| Compound | Symmetry | System | Method | Result |
|---|---|---|---|---|
| In₅PAs₂Sb₂ | R3m, #160 | +1.5% (0001) biaxial strain | DFT-PBE | strain energy per atom 3.952 meV per atom; average in-plane stress (tensile positive) 1.308 GPa |
| ScCu₂InO₄ | C2/m, #12 | +1% (010) biaxial strain | PBEsol+U | strain energy per atom 2.333 meV per atom; average in-plane stress (tensile positive) 2.798 GPa |
| β-sodium disulfide | - | +3% (0001) biaxial strain | DFT-r2SCAN | strain energy per atom 8.743 meV per atom; average in-plane stress (tensile positive) 2.123 GPa |
| Pt2Mo-type VNi2 | Immm | -1.5% biaxial strain in the (100) plane | PET-OMAD-S (machine-learned potential) | strain energy per atom 6.198 meV per atom; average in-plane stress (tensile positive) -5.881 GPa |
| Cs₃ZnCl₅ | I4/mcm, #140 | [110] axis strained uniaxially by +1.5% | MACE-MPA-0+D3(BJ) (machine-learned potential) | strain energy per atom 0.348 meV per atom; σ (uniaxial, tension positive) 0.211 GPa |
| Sn₇Si₉ | R3m, #160 | -4.5% (0001) biaxial strain | GFN1-xTB (tight binding) | strain energy per atom 31.93 meV per atom; average in-plane stress (tensile positive) -4.378 GPa |
| vacancy-ordered double perovskite cesium tin(IV) chloride | - | [001] axis strained uniaxially by +0.8% | MACE-MPA-0 (machine-learned potential) | strain energy per atom 0.116 meV per atom; σ (uniaxial, tension positive) 0.134 GPa |
| Rb2Mg8YLuSb8 | C2/m | +2% biaxial strain in the (001) plane, other dimensions held | PET-OMAD-S (machine-learned potential) | strain energy per atom 6.487 meV per atom; average in-plane stress (tensile positive) 1.720 GPa |